Simulation summary

Compound, Case, Functional, Remark, Ground-state partial charge on Mg from Bader analysis [e], "Bader charge on Mg in the core-hole state, including the charge of the hole [e]", max–min spread in initial-state Mg 2p3/2 chemical shifts among like atoms [eV]
"MgO(111) (hydroxylated, bridging OH: 13.1 nm⁻²)", "surface Mg atom (bonded to 5 O, and to O of the adsorbate; 1.1 Å below the adsorbate-free surface's top heavy atom; one of 3 alike) beside reacted atomic O (turned into HO2 (with OH from the slab, on Mg)), coverage 1.09 per nm²", r2SCAN on r2SCAN+rVV10 geometries, other products may be lower, 1.67, 2.31, 0.15